With r2SCAN+rVV10//rev-vdW-DF2, we obtain for AlH(Me-amd) adsorbed on Al/Rh-terminated RhAl(110) (Me-amd: N,N'-dimethylacetamidinate) (remark: the same calculation in rev-vdW-DF2 missed its lab check) a formation energy (against Al(s), CH4(g), NH3(g) and H2(g)) of 1.43 eV.
With HSE06, we obtain for a C dangling bond (backed by three Si) with added H near the interface of SiO2 on 4H-SiC(11-20) (0.9 Å into the 4H-SiC from interface 1) (remark: one site in one model; shallow levels aren't counted; a lower structure may be missing) a stable charge across the gap of 4H-SiC of 0.00 e.
Calculations on Si substituting for an inner N atom in freestanding single-layer WSi2N4 with rev-vdW-DF2 (remark: the same atoms are lower as another defect; such values missed their lab check) yield a transition level above valence band (0/-1) of 0.41 eV, a transition level below conduction band (0/-1) of 1.67 eV and a transition level relative to the vacuum level (0/-1) of -4.93 eV.
With transition-state theory on RPBE//r2SCAN+rVV10, we obtain for the etch step (*O)3SiF + CF4(g) → (*O)2SiF2 + *OCF3 (CF4 breaking the Si-O back bond) on α-cristobalite SiO2(101) with 4.9 F per nm² (1.63 nm² cell) (remark: r2SCAN+rVV10 missed its lab check on barriers) a log10 of the rate of crossing the barrier in s⁻¹ (from the gas at 1 Torr, per free site, 25 °C) of -61.3, a log10 of the rate of crossing the barrier in s⁻¹ (from the gas at 1 Torr, per free site, 250 °C) of -34.0 and a log10 of the rate of crossing the barrier in s⁻¹ (from the gas at 1 Torr, per free site, 600 °C) of -19.2.
With r²SCAN, we obtain for polar orthorhombic (Pca21) ZrO2 with Al on 6.25% of the cation sites and compensating vacancies on 1.56% of the O sites ((001) film at 0% biaxial strain, one quasi-random Zr30Al2O63 cell, uniform polarization reversal with the polar and spacer layers swapping roles) (remark: the same calculation in r2SCAN+rVV10 missed its lab check; real films switch at far lower fields) an intrinsic coercive field from the path's steepest slope (forward) of 4.7 MV/cm and an intrinsic coercive field from the path's steepest slope (backward) of 2.5 MV/cm.
With ωB97M(2) with measured sublimation enthalpies, we obtain for the reaction MoO2(acac)2(g) + 12/7 Al(CH3)3(g) → Mo(s) + 12/7 Al(acac)(CH3)2(g) + 2/7 Hacac(g) + 3/7 CHCCCH(g) + 2 H2O(g) (Hacac: acetylacetone (enol), acac: acetylacetonate) (remark: the same calculation in ωB97M-V missed its lab check) a reaction enthalpy at 298 K of -1.13 eV.
With harmonic transition-state theory on RPBE//rev-vdW-DF2, we obtain for *CH3CH2CH2 → *CH3CHCH2 + *H on the N/Ti-terminated TiN(100) facet a log10 of the forward rate constant in s⁻¹ (200 °C) of 1.9, a log10 of the forward rate constant in s⁻¹ (300 °C) of 3.9, a log10 of the forward rate constant in s⁻¹ (400 °C) of 5.3 and a log10 of the backward rate constant in s⁻¹ (300 °C, per site at unit coverages) of 9.4.
With HSE06, we obtain for dangling bond on a silicon atom with two Si and one O nearest neighbors, in the vicinity of the SiO2/Si(001) interface (1.3 Å into the Si from interface 1) (remark: one site in one model; this method failed its lab check) a transition level above valence band of Si (+1/0) of 0.28 eV.
With PBEsol, we obtain for ZrO2:Tm (18.8 cat%) in the monoclinic P21/c phase with compensating V_O on 4.69% of sites (stress-free, one quasi-random Zr26Tm6O61 cell) (remark: not checked against measurements; the monoclinic phase is strongly distorted) a shortest edge of the pseudocubic cell of 5.189 Å, a middle edge of the pseudocubic cell of 5.196 Å and a longest edge of the pseudocubic cell of 5.321 Å.
Calculations on an O atom (bonded to 2 In and 1 Zn; to 3 In and 1 Zn without the defect; 2.58 Å from the defect) at an O vacancy (charge +2; the missing O was bonded to 2 In and 2 Zn; nearest metals Zn at 2.3 Å, In at 2.5 Å, Zn at 3.1 Å, Ga at 3.3 Å and In at 3.3 Å) in amorphous InGaZnO4 of low density (5.24 g/cm³) with r²SCAN (remark: such values missed their lab check; a learned potential made the glass) yield a quadrupole coupling C_Q of ¹⁷O of 4.65 MHz and a field-gradient asymmetry η of 0.49.
Calculations on a surface Rh atom (bonded to 9 Rh, and to Cl of the adsorbate; level with the adsorbate-free surface's top heavy atom; one of 4 alike) beside reacted SiMe2Cl2 (split into C2H6ClSi (on Rh) and Cl (on Rh)) on bare Rh(111) (coverage 1.01 per nm²) with r2SCAN+rVV10 (remark: other products may be lower) yield a shortest bond length Rh-Rh of 2.62 Å, a longest bond length Rh-Rh of 2.77 Å and a bond length Rh-Cl (to the adsorbate) of 2.43 Å.
Calculations on adsorbed SiH4 on Si/Ti-terminated Ti5Si3(0001) with rev-vdW-DF2 (remark: this method missed its lab check; the program warned about an electronic state) yield an adsorption energy (negative if bound) of -2.40 eV.